Calculations on the gas-phase reaction TaCl(OH)4 → TaCl(OH)3 + OH with a collision-limit estimate on PBE0-D3(BJ) (remark: not checked against measurements) yield a maximum possible log10 k∞ at 200 °C, k∞ in s⁻¹ of -30.5, a maximum possible log10 k∞ at 300 °C, k∞ in s⁻¹ of -21.8 and a maximum possible log10 k∞ at 400 °C, k∞ in s⁻¹ of -15.7.
Calculations on an isolated pair of neutral Br and Kr atoms (lowest electronic state found, head-on collision, by centre-of-mass energy) with scalar-relativistic MP2 (remark: not checked against measurements) yield a classical turning point at 1000 eV of 0.619 angstrom.
Calculations on In-substituted wurtzite AlN (16.7% of all cation sites) with substitution limited to every second c-plane cation layer (stress-free, Al40In8N48 cell, lowest unconstrained path found for polarization reversal in 48 formula units) with r²SCAN+rVV10 yield a volume per cation site at the transition state of 22.76 Å³, a saddle-point c/a ratio of 1.635 and a calculated VBM–CBM gap (at the transition state) of 2.88 eV.
Calculations on Bi_{W} in 2H-WSe₂ with r²SCAN+rVV10 (remark: this charge state isn't settled) yield a Q_Bader(Bi), q = +1 of 1.12 e, a Q_Bader(Bi), q = 0 of 1.06 e and a Q_Bader(Bi), q = -1 of 1.04 e.